DFT results

Q: What does HSE06 + spin-orbit coupling give for electrons in La3SbO7 (Cmcm)?
A: The highest power factor over relaxation time (300 K) is 3.1 ×10¹⁰ W/(m K² s), the highest power factor over relaxation time (600 K) is 8.4 ×10¹⁰ W/(m K² s) and the highest power factor over relaxation time (900 K) is 15 ×10¹⁰ W/(m K² s).

Q: What does HSE06 + spin-orbit coupling give for holes in YWB4 (Pbam)?
A: The highest power factor over relaxation time (300 K) is 13 ×10¹⁰ W/(m K² s), the highest power factor over relaxation time (600 K) is 26 ×10¹⁰ W/(m K² s) and the highest power factor over relaxation time (900 K) is 39 ×10¹⁰ W/(m K² s).

Q: What does HSE06 + spin-orbit coupling give for electrons in Sr2SiS4 (P21/m)?
A: The highest power factor over relaxation time (with a coefficient of at least 100 microvolt per K, 600 K) is 13 ×10¹⁰ W/(m K² s).

Q: What does r²SCAN + spin-orbit coupling give for electrons in ZnHfN2 (P3m1)?
A: The highest power factor over relaxation time (300 K) is 57 ×10¹⁰ W/(m K² s), the highest power factor over relaxation time (600 K) is 100 ×10¹⁰ W/(m K² s) and the highest power factor over relaxation time (900 K) is 130 ×10¹⁰ W/(m K² s).

Q: What does HSE06 + spin-orbit coupling give for electrons in Li14P2O3N6 (P-3)?
A: The highest power factor over relaxation time (with a coefficient of at least 100 microvolt per K, 300 K) is 14 ×10¹⁰ W/(m K² s).

Task: estimate the HSE06 + spin-orbit coupling result for holes in Bi3AsS6 (P21/m).
Answer: highest power factor over relaxation time (300 K) 10 ×10¹⁰ W/(m K² s), highest power factor over relaxation time (600 K) 15 ×10¹⁰ W/(m K² s) and highest power factor over relaxation time (900 K) 19 ×10¹⁰ W/(m K² s)

Task: estimate the r²SCAN + spin-orbit coupling result for electrons in Sr2CaAsN (Imma) (remark: The undoped crystal's own electrons and holes change the coefficient by 10 μV/K or more up to 10¹⁸ per cm³ at 900 K, and the second set's often at heavier doping and lower temperature too. Those values hang on the gap, and on giving electrons and holes the same relaxation time. r2SCAN usually makes a gap too narrow. HSE06 gives these bands a gap of 1.09 eV).
Answer: highest power factor over relaxation time (with a coefficient of at least 100 microvolt per K, 300 K) 2.1 ×10¹⁰ W/(m K² s), highest power factor over relaxation time (with a coefficient of at least 100 microvolt per K, 600 K) 6.0 ×10¹⁰ W/(m K² s) and highest power factor over relaxation time (with a coefficient of at least 100 microvolt per K, 900 K) 21 ×10¹⁰ W/(m K² s)

Task: estimate the HSE06 + spin-orbit coupling result for holes in CaYAlO4 (I4mm).
Answer: highest power factor over relaxation time (300 K) 10 ×10¹⁰ W/(m K² s), highest power factor over relaxation time (600 K) 30 ×10¹⁰ W/(m K² s) and highest power factor over relaxation time (900 K) 53 ×10¹⁰ W/(m K² s)